[DFT (PBEsol)] BiHgP (R3m, rhombohedral): average volume per atom = 26.0 Å³/atom
[r2SCAN meta-GGA] HfPbRb₂Se₄ (P2/m, monoclinic), in the unit cell of K₂PbHfSe₄: Debye temperature from elastic constants = 223.1 K
[DFT (PBEsol)] AgAlPbSe₄ (I-4, tetragonal) (remark: doubtful: the gap is so narrow that the bands may be inverted): conduction-band effective mass = 0.06 m_e
[HISS] C₂H₇ClN₄O₄Se (P-1, triclinic): calculated lowest direct band-gap energy E_dir = 4.455 eV
[HSE06 hybrid DFT] Ga₃Pd₂U (P6/mmm, hexagonal) (remark: not the ground state): net magnetization = 0.44 Bohr magnetons per atom
[r2SCAN+D3(BJ)] C₁₀H₁₂P₂O₄ (P-1, triclinic), pressure: 1 GPa: unit cell dimension a = 5.361 Å, mass density = 1.579 g/cm^3, ⟨d_NN⟩ = 1.213 Å, d_min(P–first shell) = 1.410 Å, longest center-to-vertex distance in the P coordination polyhedron = 1.413 Å, dilatation ΔV/V = -7.369 %
[HSE06 hybrid DFT] Rb2InGaAs2O (Cm), at 1 GPa: longest center-to-vertex distance in the Rb coordination polyhedron = 3.078 Å, dilatation ΔV/V = -3.301 %
[evGW0@r2SCAN] Ba₂O₂S₂Si (P2₁/m, monoclinic): calculated energy band gap = 5.22 eV
[DFT (PBEsol)] BaPdGa6 (P4/mmm), -1% biaxial strain in the (001) plane: average volume per atom = 19.6 Å³/atom
[r2SCAN meta-GGA] Pd6BBi2 (Fm-3m): Poisson's ratio (Voigt–Reuss–Hill average) = 0.431, isotropic aggregate V_P = 3.656 km/s, polycrystalline transverse sound velocity = 1.277 km/s, Debye temperature from elastic constants = 169.3 K
[r2SCAN+SOC] InLu₂Si₂ (Immm, orthorhombic): D(E) averaged from about 0.2 eV below to about 0.2 eV above E_F = 0.404 states/eV per atom
[AM05] La₂MnNi₃Si₄ (P-4m2, tetragonal), in the unit cell of La₂Ni₃MnGe₄: D(E) averaged from about 0.2 eV below to about 0.2 eV above E_F = 0.621 states/eV per atom, maximum spin magnetic moment on a single atom = 2.919 μB
[DFT (PBEsol)] A15 IrTi₃, -1% uniaxial strain parallel to [001]: D(E) averaged from about 0.2 eV below to about 0.2 eV above E_F = 1.340 states/eV per atom, ΔE vs. the undeformed cell = 0.202 meV atom⁻¹, uniaxial stress (tension positive) = -0.521 GPa
[vdW-DF3-opt2] cyclohexaselenium (Se), pressure: 1.5 GPa (remark: doubtful): hole effective mass m_h* harmonically averaged over directions = 0.278 m_e; vs lab value: Se (trigonal, P3121) at ambient pressure: hole mass = 1.4 m_e (density-of-states)
[DFT (PBEsol)] InAl3Sb4 (Fmmm): bulk modulus B = 65 GPa
[rev-vdW-DF2] S₆Sn₂Ti (P-31m, trigonal): average volume per atom = 21.9 Å³/atom